DFT results

Crystal & Case & Theory & Remark & 0 K thermochemical threshold energy [eV] \\
\hline
the gas-phase dissociative ionization e⁻ + InH3(C2H4) → InH3⁺ (as loosely held pieces) + C2H4 + 2 e⁻ & - & CCSD(T)//ωB97X-D3(BJ) & not checked against measurements & 9.94 \\
the gas-phase ion-pair formation e⁻ + MoMeF → MoMe⁺ + F⁻ + e⁻ & - & PBE0-D3(BJ)//ωB97X-D3(BJ) & not checked against measurements & 9.16 \\
gas-phase dissociative electron attachment e⁻ + Mn(allyl)2 → Mn(allyl) + allyl⁻ & - & ωB97M-V//ωB97X-D3(BJ) & not checked against measurements; a ground state's spin is unsure & 1.75 \\
gas-phase dissociative electron attachment e⁻ + IrCp(CO)2 → IrCp(CO)⁻ + CO & - & B2GP-PLYP-D3(BJ)//ωB97X-D3(BJ) & not checked against measurements & 1.42 \\
gas-phase reaction e + VOBr₃ → VOBr₂ + Br⁺ + 2e & - & r²SCAN-D4//ωB97X-D3(BJ) & not checked against measurements & 14.89 \\
gas-phase dissociative ionization e⁻ + CoMe(CO) → CoMe⁺ + CO + 2 e⁻ & - & CCSD(T)//ωB97X-D3(BJ) & not checked against measurements; a large triples correction & 9.07 \\
gas-phase dissociative electron attachment e⁻ + SiH(OEt) → Si(OEt) + H⁻ & - & PBE0-D3(BJ)//ωB97X-D3(BJ) & not checked against measurements & 2.43 \\
formation of the MoBr(CO)₂⁺/Br⁻ ion pair in electron collisions with free MoBr₂(CO)₂ molecules & - & B2GP-PLYP-D3(BJ)//ωB97X-D3(BJ) & not checked against measurements; a ground state's spin is unsure & 8.11 \\
gas-phase reaction e + SiBr₃ → SiBr₂ + Br⁺ + 2e & - & r²SCAN-D4//ωB97X-D3(BJ) & not checked against measurements & 14.30 \\
gas-phase dissociative electron attachment e⁻ + HCOOMe → CH3OCO + H⁻ & parent molecule: methyl formate & r²SCAN-D4//ωB97X-D3(BJ) & not checked against measurements & 3.36 \\
dissociative electron attachment to gas-phase NiCl₂(OH₂) yielding Cl⁻ and NiCl(OH₂) & - & ωB97M-V//ωB97X-D3(BJ) & not checked against measurements & -0.22 \\
e + SiCl₂I → I + SiCl₂+ + 2e (dissociative ionization, gas phase) & - & r²SCAN-D4//ωB97X-D3(BJ) & not checked against measurements & 11.03 \\
the gas-phase dissociative ionization e⁻ + SiHClI2 → SiClI2⁺ + H + 2 e⁻ & - & PBE0-D3(BJ)//ωB97X-D3(BJ) & not checked against measurements & 10.90 \\
the gas-phase ion-pair formation e⁻ + SiH(NMe2)3 → Si(NMe2)3⁺ + H⁻ + e⁻ & - & r²SCAN-D4//ωB97X-D3(BJ) & not checked against measurements & 8.09 \\
gas-phase dissociative ionization e⁻ + GaMe2(OCH2CF3) → GaMe2⁺ + OCH2CF3 + 2 e⁻ & - & B2GP-PLYP-D3(BJ)//ωB97X-D3(BJ) & not checked against measurements & 10.26 \\
gas-phase dissociative ionization e⁻ + MoCp(allyl)(CO) → Mo(allyl)(CO)⁺ + Cp + 2 e⁻ & - & ωB97M-V//ωB97X-D3(BJ) & not checked against measurements; a ground state's spin is unsure & 10.90 \\
the gas-phase ion-pair formation e⁻ + RhOCl → RhCl⁺ + O⁻ + e⁻ & - & B2GP-PLYP-D3(BJ)//ωB97X-D3(BJ) & not checked against measurements & 11.72 \\
dissociative attachment process e + TaOI₂ → I + TaOI⁻ in the gas phase & - & PBE0-D3(BJ)//ωB97X-D3(BJ) & not checked against measurements; includes a large, rough spin-orbit shift & 1.99 \\
gas-phase ion-pair formation e⁻ + SnHMe2 → SnHMe⁺ (rearranged) + CH3⁻ + e⁻ & - & CCSD(T)//ωB97X-D3(BJ) & not checked against measurements & 8.85 \\
dissociative attachment process e + TeOCl₂ → Cl + TeOCl⁻ in the gas phase & - & r²SCAN-D4//ωB97X-D3(BJ) & not checked against measurements; a ground state's spin is unsure & 0.61 \\
the gas-phase dissociative ionization e⁻ + ReBr2 → ReBr⁺ + Br + 2 e⁻ & - & B2GP-PLYP-D3(BJ)//ωB97X-D3(BJ) & not checked against measurements & 11.71 \\
gas-phase dissociative ionization e⁻ + EtNH2 → CH2NH2 + CH3⁺ + 2 e⁻ & parent molecule: ethylamine & ωB97M-V//ωB97X-D3(BJ) & - & 13.21 \\
the gas-phase dissociative ionization e⁻ + CF3CF2CHF2 → CF3CF2CHF + F⁺ + 2 e⁻ & parent molecule: 1,1,1,2,2,3,3-heptafluoropropane & PBE0-D3(BJ)//ωB97X-D3(BJ) & - & 22.25 \\
gas-phase dissociative ionization e⁻ + GeMe3 → GeMe2⁺ + CH3 + 2 e⁻ & - & CCSD(T)//ωB97X-D3(BJ) & not checked against measurements & 10.01 \\